crystal & symmetry & functional & result \\
\hline
InAlAsBi & Pmmn & PET-OMAD-S (machine-learned potential) & shear modulus (VRH average) 19.15 GPa; VRH-averaged elastic modulus E 51.54 GPa; Hill-averaged Poisson ratio 0.346; longitudinal sound velocity vl (polycrystalline) 3.315 km s⁻¹; transverse sound velocity vt of the polycrystalline aggregate 1.609 km s⁻¹; Debye temperature from elastic constants 186.9 K \\
monoclinic Sr2CaZn2P4 & C2/m & MACE-MPA-0 (machine-learned potential) & shear modulus (VRH average) 33.10 GPa; VRH-averaged elastic modulus E 83.19 GPa; highest phonon frequency at q = 0 for the cell used in the calculation 346.5 cm^-1; enthalpy of mixing ΔH_mix from the C2/m end members Sr3Zn2P4 and Ca3Zn2P4 -8.078 meV per atom; Hill-averaged Poisson ratio 0.257; longitudinal sound velocity vl (polycrystalline) 5.094 km s⁻¹ \\
hexagonal Zr4C2SbP & P-6m2 & PET-OMat-S (machine-learned potential) & shear modulus (VRH average) 81.93 GPa; VRH-averaged elastic modulus E 207.4 GPa; C11 236.8 GPa; C12 92.46 GPa; C13 104.8 GPa; C33 249.8 GPa \\
tetragonal YScTa & I4mm & SevenNet-l3i5 (machine-learned potential) & shear modulus (VRH average) 11.01 GPa; VRH-averaged elastic modulus E 31.77 GPa; C11 107.5 GPa; C12 75.55 GPa; C13 85.55 GPa; C33 125.7 GPa \\
monoclinic Pd2Cu3 & C2/m & EAM (force field) & shear modulus (VRH average) 33.60 GPa; VRH-averaged elastic modulus E 93.30 GPa; Hill-averaged Poisson ratio 0.388; longitudinal sound velocity vl (polycrystalline) 4.254 km s⁻¹; transverse sound velocity vt of the polycrystalline aggregate 1.818 km s⁻¹; Debye temperature from elastic constants 259.0 K \\
hexagonal Ag3Al & P-6m2 & PET-OMAD-S (machine-learned potential) & shear modulus (VRH average) 30.11 GPa; VRH-averaged elastic modulus E 82.78 GPa; C11 150.0 GPa; C12 98.08 GPa; C13 80.43 GPa; C33 171.8 GPa \\
B7N6P & R3m & PET-OMat-S (machine-learned potential) & shear modulus (VRH average) 247.9 GPa; VRH-averaged elastic modulus E 586.8 GPa; C11 606.8 GPa; C12 156.5 GPa; C13 125.0 GPa; C33 765.1 GPa \\
tetragonal SrAcInO4 & I4mm & SevenNet-0+D3(BJ) (machine-learned potential) & shear modulus (VRH average) 55.81 GPa; VRH-averaged elastic modulus E 145.7 GPa; C11 213.5 GPa; C12 61.52 GPa; C13 87.47 GPa; C33 228.6 GPa \\